First-principles data

- SrTiAs2O8 in C2/m: r²SCAN (remark: has imaginary modes; without LO-TO splitting) highest phonon wavenumber at q = 0 (without LO–TO splitting) 944 cm^-1
- Ga2MgSe4 in R-3m: r2SCAN+rVV10 (remark: without LO-TO splitting) highest phonon wavenumber at q = 0 (without LO–TO splitting) 329 cm^-1
- CuY2KS4 in Cmcm: r²SCAN (remark: without LO-TO splitting) highest phonon wavenumber at q = 0 (without LO–TO splitting) 338 cm^-1
- ZnCa2AsP in Cmc2_1: r²SCAN (remark: without LO-TO splitting) highest phonon wavenumber at q = 0 (without LO–TO splitting) 282 cm^-1